Calculated properties

DFT (PBEsol) gives the potassium manganese bromide KMnBr$_{6}$ (R$\bar{3}$) a cell volume per atom of 30.9 Å^3/atom. DFT (PBEsol) predicts that the Nb-Mo-Ni compound Nb$_{2}$MoNi (Fm$\bar{3}$m) has a cell volume per atom of 15.3 Å^3/atom.